DFT results

compound & symmetry & case & theory & remark & conduction band minimum below the vacuum level [eV] \\
\hline
HfGeO4 & Cmmm & (010) surface, 13.3 Å film & r²SCAN & - & 5.71 \\
Cd3ZnS2Te2 & P3m1 & (11-20) surface, 6.4 Å film & r²SCAN & - & 3.69 \\
InAlSe2 & R3m & (11-20) surface, 7.4 Å film & HSE & - & 4.41 \\
MnPt₃O₈ & R3̄m, No. 166 & two-dimensional structure, 2 layers & optB88-vdW & not the ground state & 6.34 \\
CaBiO₂I(110) slab & Cmcm, No. 63 & 10.5 Å film & LDA & - & 2.65 \\
MgZrN₂(110) slab & I4₁/amd, No. 141 & 11.0 Å film & LDA & - & 3.37 \\
In₂S₃ & Cm, No. 8 & two-dimensional structure, 1 layer & HSE06+D3 & doubtful & 4.77 \\
Pb4CdTe5 & C2/m & (100) surface, 3.9 Å film & r²SCAN & - & 4.31 \\
orthorhombic CsO₄I(001) slab & Pnma, No. 62 & 21.6 Å film & r2SCAN+rVV10 & - & 4.29 \\
RhSbS(001) slab & P2₁3, No. 198 & 6.0 Å film & LDA & - & 4.77 \\
ThCr2Si2-type BaRu2As2 & I4/mmm & (101) surface, 3.9 Å film & r2SCAN+rVV10 & - & 4.17 \\
Y₂MnAsO₈(100) slab & I4̄m2, No. 119 & 3.5 Å film & HISS & - & 4.21 \\
InRhF₆ & C2/m, No. 12 & two-dimensional structure, 2 layers & SCAN & - & 5.41 \\
AgCrO₃F & C2/m, No. 12 & two-dimensional structure, 1 layer & LDA & - & 5.53 \\
InAl₂AsSb₂(010) slab & Imm2, No. 44 & 12.9 Å film & WC & - & 4.07 \\
Ga₂BAs₃(100) slab & I4̄m2, No. 119 & 3.8 Å film & r2SCAN+D3(BJ) & - & 3.71 \\